{"compound": "a-InGaZnO4 (cooling rate 3 K/ps)", "system": "O atom (of a hydroxyl; neighbours Zn at 1.97 Å (which has 4 O), In at 2.12 Å (6 O); H at 0.971 Å; 0.97 Å from the defect) at interstitial H (charge +1; as a hydroxyl; nearest metals Zn at 2.4 Å, In at 2.7 Å, Zn at 2.9 Å, Ga at 3.0 Å and Zn at 3.0 Å)", "method": "r2SCAN with a full core hole", "remark": "such values missed their lab check; a learned potential made the glass; includes a lasting rearrangement of the glass", "ΔE_onset (O K-edge XAS, relative to the same atom without the defect) [eV]": 1.54, "O K-edge XAS centroid shift vs. the same atom in the defect-free structure [eV]": 0.83}